First-principles data

We ran revPBE on cubic perovskite BFO and found that its ΔEf is -1.0 eV/atom. We ran MACE-MPA-0 (machine-learned potential) on SnNbO4 in P2/c and found that its ΔEf is -2.2 eV/atom. When Zr2TaC in P63/mmc is calculated with PET-OMat-S (machine-learned potential), the ΔEf is -0.3 eV/atom. As measured, Na3Bi (P63/mmc) has a formation enthalpy of -190.5 kJ/mol. When cubic sodium bismuthide is calculated with MS2 (remark: doubtful: it includes the strain energy of another functional's geometry), the ΔEf is -0.4 eV/atom.